Within harmonic transition-state theory on RPBE//rev-vdW-DF2, the reaction Ru(hfac)2(CO)2* → Ru(hfac)2(CO)* + CO* on Ru(0001) precovered with 3.8 NH per nm² (1.59 nm² cell, hfac: hexafluoroacetylacetonate) (remark: may be too fast, as any rise to the separated fragments isn't counted; the reactant is unbound in this method, so this means little) is found to have a log10 of the rate constant of the forward reaction in s⁻¹ at 200 °C of 12.5, a log10 of the rate constant of the forward reaction in s⁻¹ at 300 °C of 12.6 and a log10 of the rate constant of the forward reaction in s⁻¹ at 400 °C of 12.6.
Within harmonic transition-state theory on rev-vdW-DF2, the reaction Mo(N(CH3)2)4* → Mo(N(CH3)2)3* + N(CH3)2* on Mo(110) precovered with 11.4 Si per nm² (lateral cell area: 1.75 nm²) (remark: this method missed its lab check on clean surfaces' barriers; includes a transfer of charge that depends on the cell, and is probably overstated; the surface itself rearranges; DFT didn't follow the whole path; may be too fast, as any rise to the separated fragments isn't counted) is found to have a log10 of the rate constant of the forward reaction in s⁻¹ at 200 °C of 7.9, a log10 of the rate constant of the forward reaction in s⁻¹ at 300 °C of 8.4 and a log10 of the rate constant of the forward reaction in s⁻¹ at 400 °C of 8.8.
Within harmonic transition-state theory on optB88-vdW//rev-vdW-DF2, the elementary step HCOOH* → HCO* + OH* on Ir(211) at an F precoverage of 12.8 nm⁻² (lateral cell area: 1.09 nm²) (remark: the same calculation in rev-vdW-DF2 missed its lab check on clean surfaces' barriers; the barrier may be too high, as the path starts above the reactants' lowest state; the layer rearranges into a higher form than its reference, and a lower one may exist) is found to have a log10 of the rate constant of the forward reaction in s⁻¹ at 200 °C of -7.8, a log10 of the rate constant of the forward reaction in s⁻¹ at 300 °C of -4.3, a log10 of the rate constant of the forward reaction in s⁻¹ at 400 °C of -1.9 and a log10 of the reactive sticking coefficient at 300 °C, neglecting site blocking by the layer of -11.7.
Within harmonic transition-state theory on rev-vdW-DF2, the reaction CH3CH2OH* → CH3CH2O* + H* on Rh(111) precovered with 3.0 CH2CHCH2 per nm² (1.01 nm² cell) (remark: this method missed its lab check on clean surfaces' barriers) is found to have a log10 of the rate constant of the forward reaction in s⁻¹ at 200 °C of 7.0, a log10 of the rate constant of the forward reaction in s⁻¹ at 300 °C of 7.9, a log10 of the rate constant of the forward reaction in s⁻¹ at 400 °C of 8.5 and a log10 of the site-normalized backward rate constant in s⁻¹ at unit coverages, 300 °C of 6.7.